First-principles data

crystal  symmetry  theory  reciprocal of the direction-averaged inverse hole effective mass [m_e]
Sr4SnTe5  R-3m  BLYP  0.654